| Compound | Method | Remark | Result |
|---|---|---|---|
| single Mn atom adsorbed on Cu(110) at a biaxial strain of −1.5% | PBEsol | not checked against measurements | minimum activation energy for surface diffusion by hopping 0.175 eV; hopping diffusion barrier E_hop along the next-easiest direction after the easiest 1.206 eV; exchange diffusion barrier with a surface atom 0.208 eV |
| lone fluorine adatom on monolayer MoTe2 | r2SCAN+rVV10 | this method missed its lab check on barriers; may depend on the cell and k-mesh | minimum activation energy for surface diffusion by hopping 0.199 eV |
| isolated V adatom on Al(100) | RPBE | the same calculation in r2SCAN+rVV10 missed its lab check on barriers | minimum activation energy for surface diffusion by hopping 0.798 eV; exchange diffusion barrier with a surface atom 0.199 eV |
| a single Ni adatom on Mo(100) | RPBE | the same calculation in r2SCAN+rVV10 missed its lab check on barriers | minimum activation energy for surface diffusion by hopping 1.048 eV |
| isolated Zn adatom on the bare ZrN(100) surface | RPBE | the same calculation in r2SCAN+rVV10 missed its lab check on barriers; the program warned about an electronic state | minimum activation energy for surface diffusion by hopping 0.029 eV |
| single Co adatom on the Ta_0.75Cu_0.25 top layer of Ta(110) | r2SCAN+rVV10 | not checked against measurements; the adatom is metastable, as it's lower once it enters or rearranges the surface; functionals disagree on its spin; the added element's arrangement is assumed | minimum activation energy for surface diffusion by hopping 0.821 eV; exchange diffusion barrier with a surface atom 0.637 eV |
| single Ga adatom on monolayer h-BN | HSE06//r2SCAN+rVV10 | the same calculation in r2SCAN+rVV10 missed its lab check on barriers | minimum activation energy for surface diffusion by hopping 0.013 eV |
| isolated Nb adatom on the bare AlN(10-10) surface | r2SCAN+rVV10 | this method missed its lab check on barriers; assumes that the spin changes freely along the path; functionals disagree on its spin | minimum activation energy for surface diffusion by hopping 0.717 eV; hopping diffusion barrier E_hop along the next-easiest direction after the easiest 2.196 eV |
| single adsorbed platinum atom on (111)-oriented rhodium strained 1.5% in biaxial tension | PBEsol | not checked against measurements | minimum activation energy for surface diffusion by hopping 0.178 eV |
| isolated Fe adatom on W(110) | RPBE | the same calculation in r2SCAN+rVV10 missed its lab check on barriers | minimum activation energy for surface diffusion by hopping 0.503 eV |
| a single Pd adatom on bare monoclinic ZrO2(-111) | rev-vdW-DF2 | the same calculation in r2SCAN+rVV10 missed its lab check on barriers | minimum activation energy for surface diffusion by hopping 0.517 eV; hopping diffusion barrier E_hop along the next-easiest direction after the easiest 0.557 eV |
| a single C adatom on monolayer 1T-HfS2 | HSE06//r2SCAN+rVV10 | the same calculation in r2SCAN+rVV10 missed its lab check on barriers; the adatom is metastable, as it's lower once it enters or rearranges the surface; it may sink or react before it hops; assumes that the spin changes freely along the path | minimum activation energy for surface diffusion by hopping 1.951 eV |
| a single Mg adatom on Pt(100) | r2SCAN+rVV10 | this method missed its lab check on barriers | minimum activation energy for surface diffusion by hopping 0.800 eV; exchange diffusion barrier with a surface atom 1.018 eV |
| isolated Na adatom on Hf(0001) | RPBE | the same calculation in r2SCAN+rVV10 missed its lab check on barriers; the slab's magnetism may be an artefact | minimum activation energy for surface diffusion by hopping 0.012 eV |
| single W atom adsorbed on a pseudomorphic Mo bilayer on Ru(0001) | PBEsol | not checked against measurements; the adatom is partly embedded, or the surface buckles under it; the added element's arrangement is assumed | minimum activation energy for surface diffusion by hopping 0.373 eV; hopping diffusion barrier E_hop along the next-easiest direction after the easiest 0.375 eV |
| single palladium adatom on 4H-SiC(0001) bearing one H on each top Si atom | r2SCAN+rVV10 | this method missed its lab check on barriers | minimum activation energy for surface diffusion by hopping 0.195 eV |
| a single Ti adatom on Au(111) under 3% of biaxial compression | PBEsol | not checked against measurements; the adatom is metastable, as it's lower once it enters or rearranges the surface | minimum activation energy for surface diffusion by hopping 0.023 eV; exchange diffusion barrier with a surface atom 0.489 eV |
| a single B adatom on bare GaN(10-10) | HSE06//r2SCAN+rVV10 | the same calculation in r2SCAN+rVV10 missed its lab check on barriers; the adatom is metastable, as it's lower once it enters or rearranges the surface; it may sink or react before it hops | minimum activation energy for surface diffusion by hopping 1.482 eV; hopping diffusion barrier E_hop along the next-easiest direction after the easiest 3.710 eV |
| isolated Ta adatom on Os(0001) | RPBE | the same calculation in r2SCAN+rVV10 missed its lab check on barriers | minimum activation energy for surface diffusion by hopping 0.561 eV |
| single adsorbed nickel atom on (111)-oriented silver strained 3% in biaxial tension | r2SCAN+rVV10 | not checked against measurements | minimum activation energy for surface diffusion by hopping 0.068 eV |
| a single Cr adatom on monolayer 1T-PtS2 | r2SCAN+rVV10 | this method missed its lab check on barriers | minimum activation energy for surface diffusion by hopping 0.267 eV |
| a single Al adatom on graphene under 3% of biaxial tension | PBEsol | the same calculation in r2SCAN+rVV10 missed its lab check on barriers | minimum activation energy for surface diffusion by hopping 0.146 eV |
| isolated S adatom on Zn(0001) | RPBE | the same calculation in r2SCAN+rVV10 missed its lab check on barriers | minimum activation energy for surface diffusion by hopping 0.304 eV |
| a single Cr adatom on Si(100)-(2×1), with one Cl on each dimer atom | HSE06//r2SCAN+rVV10 | the same calculation in r2SCAN+rVV10 missed its lab check on barriers; the adatom is metastable, as it's lower once it enters or rearranges the surface; may depend on the cell and k-mesh | minimum activation energy for surface diffusion by hopping 0.246 eV |